DFT results

compound  symmetry  theory  remark  ΔH_f [eV per atom]
In3Ga4PAs6  Cm  SevenNet-l3i5+D3(BJ) (machine-learned potential)  -  -0.25
Pb3Si2C3  Fmm2  DFT (LDA)  doubtful: it includes the strain energy of another functional's geometry  0.82